DFT results

r2SCAN meta-GGA gives Zr2Nb4C3P3 [C2/c] a nearest neighbours (Nb–C) of 2.24 Å, a nearest neighbours (Zr–C) of 2.31 Å and a nearest neighbours (Nb–P) of 2.60 Å.

r2SCAN shifted to the HSE06 gap gives NaGeH [P21/m] a refractive index at 589 nm (at 8° from a) of 2.63, a refractive index at 589 nm (nearly perpendicular to the ab plane) of 3.05 and a refractive index at 589 nm (along b) of 4.49.

r2SCAN meta-GGA gives Y3Co3Ni [Cmcm] a field gradient Vzz (Ni) of -6.96 ×10²¹ V/m², a field gradient's asymmetry (Ni) of 0.54, a quadrupole coupling size (Ni) of 27.3 MHz and a highest NQR line (Ni) of 14.3 MHz.

r2SCAN meta-GGA gives Pd6Au5Ga [Immm] an energy of formation of -0.24 eV/atom.

r2SCAN+rVV10 gives HgCdGeSe4 [I-4] an electron mass (in the ab plane) of 0.13 m_e and an electron mass (along c) of 0.14 m_e.

r2SCAN+rVV10 gives C8H8Cl2CuN4O8 [C2/c] a hole mass (along c) of 3.6 m_e and a hole mass (along b) of 21 m_e.

r2SCAN+rVV10 predicts that K2LaNpTe4 [P2/m] has a site moments (Np) of 3.85 μB.

r2SCAN+rVV10 gives C13H18N6O [P-1] a volume of 8.5 Å³/atom.

HSE06 hybrid DFT gives Cm2Br3 [C2/m] a theoretical least direct gap of 1.20 eV and a theoretical band gap with spin-orbit coupling of 1.09 eV.

r2SCAN meta-GGA gives Mg2ZnGa [P21/m] a quadrupole coupling size (Ga) of 31.6 MHz and a highest NQR line (Ga) of 16.0 MHz.

r2SCAN meta-GGA predicts that V3Mo2Ru [Cmmm] has an energy of formation of -0.26 eV/atom.

r2SCAN meta-GGA gives EuGdAl3O7 [P21] a nearest neighbours (Al–O) of 1.73 Å, a nearest neighbours (Gd–O) of 2.36 Å and a nearest neighbours (Eu–O) of 2.52 Å.

r2SCAN meta-GGA gives Ca2Co7P4 [Pmn21] a mean Bader charge (Ca) of 1.35 e, a mean Bader charge (Co) of 0.05 e and a mean Bader charge (P) of -0.76 e.

r2SCAN meta-GGA gives Cd2ScPaO6 [R3] a mean Bader basin volume (Cd) of 15.1 Å³, a mean Bader basin volume (Sc) of 8.5 Å³, a mean Bader basin volume (Pa) of 15.5 Å³ and a mean Bader basin volume (O) of 13.6 Å³.

HSE06 hybrid DFT predicts that RbSn2Cl5 [I4/mcm] has a theoretical band gap of 3.78 eV.

r2SCAN meta-GGA predicts that Fr3ZnH5 [I4/mcm] has an energy above hull of 0.0 meV/atom, a density of 5.57 g/cm³ and a formation energy with spin-orbit coupling of -0.276 eV/atom.

r2SCAN meta-GGA predicts that Nb5Ga2As [I4/mcm] has a mean Bader basin volume (Nb) of 16.2 Å³, a mean Bader basin volume (Ga) of 16.3 Å³ and a mean Bader basin volume (As) of 20.3 Å³.

r2SCAN meta-GGA predicts that TaW [C2/m] has a resistivity times mean free path along worst axis of 10.2 ×10⁻¹⁶ Ω m².

r2SCAN meta-GGA predicts that ScTaB3 [Cmcm] has an interband ε2 (0.5 eV) of 31, an interband ε2 (0.75 eV) of 22, an interband ε2 (1 eV) of 15, an interband ε2 (1.25 eV) of 12, an interband ε2 (1.5 eV) of 12 and an interband ε2 (2 eV) of 15.

r2SCAN meta-GGA gives BaSr2IrO5 [Immm] a hole mass (along a) of 0.24 m_e, a hole mass (along b) of 15 m_e and a hole mass (along c) of 26 m_e.

r2SCAN meta-GGA gives Hf3NbFe4 [P4/mmm] a largest spin moment within a sphere of 1.51 μB.

r2SCAN meta-GGA gives NaGdRhH6 [F-43m] a wavelength (dip in reflectance) of 510 nm and a reflectance (dip in reflectance) of 6 %.

r2SCAN meta-GGA gives AuRh2S4 [Fd-3m] a theoretical band gap of 0.00 eV.

r2SCAN+rVV10 predicts that GeSb2Te4 [Pbam] has a volume of 33.4 Å³/atom.